{"formula": "indium zinc oxide (amorphous, 2 In per 1 Zn)", "case": "O atom (bonded to 3 In and 1 Zn; 2.94 Å from the defect) at an O vacancy holding one H (charge +1; as H on metal; the missing O was bonded to 3 In and 1 Zn; nearest metals In at 2.1 Å, In at 2.2 Å, In at 2.5 Å, Zn at 2.7 Å and In at 3.6 Å)", "xc": "HSE06 on r2SCAN geometries", "remark": "such values missed their lab check; a learned potential made the glass; includes a lasting rearrangement of the glass", "¹⁷O quadrupole coupling constant (C_Q) [MHz]": 1.78}
{"formula": "the reaction Ti(N(CH3)2)2Cl2* → Ti(CH3NCH2)(N(CH3)2)Cl2* + H* on Si-terminated C54-TiSi2(111) precovered with 7.3 CH3 per nm²", "case": "1.36 nm² cell", "xc": "harmonic transition-state theory on r2SCAN+rVV10//rev-vdW-DF2", "remark": "the same calculation in rev-vdW-DF2 missed its lab check on clean surfaces' barriers; the surface itself rearranges; the layer rearranges into a lower form than its reference; an adsorbed state may be short-lived; the layer has a lower arrangement that the search missed; counts from the reactant's rearranged layer; may include a further rebuilding of the surface; may be too fast, as any rise to the separated fragments isn't counted", "log10 of the forward rate coefficient in s⁻¹ at 200 °C": -3.5, "log10 of the forward rate coefficient in s⁻¹ at 300 °C": -0.8, "log10 of the forward rate coefficient in s⁻¹ at 400 °C": 1.2}
{"formula": "bare (-111) surface of monoclinic ZrO2", "case": "I atom (bonded to Hf, and to Zr of the surface; I-Hf 2.95 Å, I-surface Zr 3.06 Å) of intact adsorbed HfI4, coverage = 0.75/nm2", "xc": "HSE06 ΔSCF on r2SCAN+rVV10 geometries", "remark": "its lab check passed, but had no case like this", "I 3d5/2 BE (vs. E_vac of the adsorbate-free surface, one-point calibration to experiment) [eV]": 624.38}
{"formula": "Mg/Si co-substituted wurtzite AlN with cation-site fractions of 16.7% Mg and 16.7% Si", "case": "(0001) growth plane, 0% biaxial strain, disorder represented by a single quasi-random Al32Mg8Si8N48 supercell", "xc": "HSE06 on r2SCAN+rVV10 geometries", "remark": "this method missed its lab check", "computed E_gap (counting any defect levels) [eV]": 4.3}
{"formula": "BCl3 adsorbed on Si(111) with monolayer OH termination of the top Si atoms", "case": "non-dissociative adsorption, θ = 0.87 nm⁻²", "xc": "r2SCAN+rVV10", "remark": "an idealized termination; a bond of the surface opens", "shortest B-O bond length between adsorbate and surface [Å]": 1.37, "length of the shortest O-H···Cl H-bond, measured from the surface H atom to the acceptor [Å]": 1.96, "largest B-Cl bond length change, adsorbed minus free molecule [Å]": 0.257}
{"formula": "gaseous CoCp(CO)2", "case": "name: dicarbonyl(cyclopentadienyl)cobalt", "xc": "G0W0@ωB97X-D3(BJ)//ωB97X-D3(BJ)", "remark": "not checked against measurements", "EB of occupied level 13 (numbered from the HOMO, degenerate levels grouped) [eV]": 16.0, "EB of occupied level 14 (numbered from the HOMO, degenerate levels grouped) [eV]": 18.0, "EB of occupied level 15 (numbered from the HOMO, degenerate levels grouped) [eV]": 18.4, "EB of occupied level 16 (numbered from the HOMO, degenerate levels grouped) [eV]": 18.5, "EB of occupied level 17 (numbered from the HOMO, degenerate levels grouped) [eV]": 18.9, "EB of occupied level 18 (numbered from the HOMO, degenerate levels grouped) [eV]": 22.9}
{"formula": "clean Rh(111) surface", "case": "Cl atom (in Cl2OW; bonded to W) of reacted WOCl4 (split into Cl2OW (on Rh) and 2 × Cl (on Rh)), coverage = 1.01/nm2", "xc": "PBEsol ΔSCF on r2SCAN+rVV10 geometries", "remark": "its lab check passed, but had no case like this; other products may be lower", "BE(Cl 2p3/2) relative to the Fermi edge with single-line experimental calibration [eV]": 198.69}
{"formula": "amorphous InGaZnO4 with a surface OH density of 6.9 nm⁻²", "case": "reaction O-H* + SiH2Cl2 → O-SiH2Cl* + HCl (first ligand exchange), 1.16 nm² surface cell", "xc": "transition-state theory on rev-vdW-DF2//r2SCAN+rVV10", "remark": "r2SCAN+rVV10 missed its lab check on barriers; a higher saddle may lie on the way; one patch of a glass that a learned potential made", "log10 of the reaction rate per free site (s⁻¹) from the gas phase at 1 Torr and 100 °C": 4.4, "log10 of the reaction rate per free site (s⁻¹) from the gas phase at 1 Torr and 200 °C": 3.6, "log10 of the reaction rate per free site (s⁻¹) from the gas phase at 1 Torr and 300 °C": 3.2, "log10 of the reaction rate per free site (s⁻¹) from the gas phase at 1 Torr and 400 °C": 2.9, "log10 of the rate constant (s⁻¹) for reaction from the adsorbed state at 100 °C": 5.4, "log10 of the rate constant (s⁻¹) for reaction from the adsorbed state at 200 °C": 7.1}
{"formula": "a Si vacancy with added 4 H near the interface of Si3N4 on Si(001)", "case": "1.2 Å into the Si from interface 1", "xc": "HISS", "remark": "one site in one model; includes a wider rearrangement of the stack; its rebonding leaves an atom further out short of a bond; not checked against measurements", "binding energy against dissociation into 4 free H atoms (positive = bound), with charge 0 conserved [eV]": 11.94, "energy to remove 4 H atoms to the free-atom limit, Fermi level at the top of the Si valence band [eV]": 11.94}
{"formula": "amorphous In-Ga-Zn oxide (In:Ga:Zn = 2:1:1)", "case": "In atom (bonded to 5 O; 3.38 Å from the defect) at two interstitial H from a split H2 (charge 0; as one H on metal and a hydroxyl; the metals nearest to either H are In at 1.7 Å, Zn at 2.5 Å, Ga at 2.6 Å, In at 2.6 Å and Ga at 3.0 Å)", "xc": "r²SCAN", "remark": "such values missed their lab check, which had only other elements; a learned potential made the glass; the structure isn't a minimum in HSE06", "¹¹⁵In NQCC (C_Q) [MHz]": -504, "asymmetry parameter η of the electric field gradient tensor": 0.42}
{"formula": "the gas-phase protolysis ScCp2Cl + HI → ScCpClI + CpH", "xc": "transition-state theory with Eckart tunneling on ωB97M-V//ωB97X-D3(BJ)", "remark": "this method missed its lab check on rates", "log10 of the per-collision reaction probability at 100 °C in the high-pressure limit": -7.6, "log10 of the per-collision reaction probability at 200 °C in the high-pressure limit": -7.0, "log10 of the per-collision reaction probability at 300 °C in the high-pressure limit": -6.6, "log10 of the per-collision reaction probability at 400 °C in the high-pressure limit": -6.3}
{"formula": "Co", "sg": "Fm-3m", "case": "N_i-O_i defect pair, 108 atoms in the defect-free supercell", "xc": "RPBE on rescaled r2SCAN geometries", "remark": "not checked against measurements", "binding energy of the lowest-energy configuration found (positive = attractive) [eV]": -0.020}